Simulation summary

crystal  symmetry  theory  result
VNiP  P4/nmm  r2SCAN meta-GGA  density 6.72 g/cm³; energy above competing phases 59 meV/atom; cohesive energy 4.99 eV/atom; states at Fermi level 0.45 per eV per atom
Na3NbSe4  P-43m  DFT (PBE)  calculated least direct gap 2.48 eV
AlCs₃F₆  #148  r2SCAN meta-GGA  energy of formation -3.41 eV/atom
Rb3Ag3Bi2  R-3m  r2SCAN+rVV10  energy of formation -0.30 eV/atom